* Mo2RhPt (space group Cmmm): r2SCAN meta-GGA volume 14.9 Å³ per atom